Compound & Case & Theory & Remark & Sn 3d5/2 chemical shift referenced to the substrate's own Sn 3d5/2 line [eV] & Initial-state component of the Sn 3d5/2 binding energy shift with respect to the substrate line [eV] & Final-state contribution to the Sn 3d5/2 core-level shift relative to the substrate peak [eV] \\
\hline
rutile SnO$_{2}$(110) hydroxylated to 4.7 terminal OH and 4.7 bridging OH per nm² & Sn atom (in C4H12N2Sn; bonded to 2 N, and to 2 O of the surface) of the adsorbed product of the step O-H* + O-Sn(NMe2)3* → (O)2Sn(NMe2)2* + HNMe2 (earlier: Sn(NMe2)4 binds at O-H and loses NMe2 as HNMe2), surface coverage 0.78 nm⁻² & r2SCAN ΔSCF on r2SCAN+rVV10 geometries & its lab check passed, but had no case like this; the product may have lower forms & 0.16 & 0.09 & 0.07 \\